First-principles data

Cl substituting for Ru at the Σ7 (321)[-111] symmetric tilt grain boundary in CsCl-type RuAl, 3.0 solute atoms per nm² by DFT (r2SCAN) (remark: the solute changed the boundary's structure) -> shortest Cl-Ru distance 2.37 Å, shortest Cl-Al distance 2.46 Å, Bader charge of the Cl solute -0.80 e, expansion normal to the boundary, relative to the clean one 0.43 Å